DFT results

harmonic transition-state theory on RPBE//rev-vdW-DF2 gives the reaction Ru(cymene)(tmm)* → Ru(cymene)* + tmm* on Ru(0001) precovered with 5.0 H per nm² (1.59 nm² cell, cymene: p-cymene, tmm: trimethylenemethane) (remark: the search may have missed a lower arrangement of the layer; any barrier to entering the layer is left out; DFT didn't follow the whole path; may be too fast, as any rise to the separated fragments isn't counted) a log10 of the reactive sticking probability at 300 °C, assuming no blocking by the layer of -18.6.

harmonic transition-state theory on optB88-vdW//rev-vdW-DF2 gives the reaction Rh(acac)(cod)* → Rh(cyclo[CCH2CH2CHCHCH2CH2CH])(acac)* + H* on Rh(211) precovered with 5.6 Al per nm² (1.78 nm² cell, acac: acetylacetonate, cod: 1,5-cyclooctadiene) (remark: the same calculation in rev-vdW-DF2 missed its lab check on clean surfaces' barriers; may be too fast, as any rise to the separated fragments isn't counted) a log10 of the reactive sticking coefficient at 300 °C of 0.0.

harmonic transition-state theory on rev-vdW-DF2 predicts that the reaction MoO2Cl2* → MoOCl2* + O* on Mo(321) precovered with 7.2 CH3 per nm² (1.11 nm² cell) (remark: this method missed its lab check on clean surfaces' barriers; the saddle has no imaginary mode on a rigid slab; the layer rearranges into a higher form than its reference, and a lower one may exist; the search may have missed a lower arrangement of the layer; may be too fast, as any rise to the separated fragments isn't counted) has a log10 of the reactive sticking probability at 300 °C, assuming no blocking by the layer of 0.0.

harmonic transition-state theory on optB88-vdW//rev-vdW-DF2 gives scission of surface-bound Ir(CH2CHCH2)(CO)3 into surface-bound Ir(CH2CHCH2)(CO)2 and CO on Ir(211) predosed with O to 7.7 atoms/nm² (1.82 nm² cell) (remark: the same calculation in rev-vdW-DF2 missed its lab check on clean surfaces' barriers; may be too fast, as any rise to the separated fragments isn't counted) a log10 of the reactive sticking probability at 300 °C, assuming no blocking by the layer of 0.0.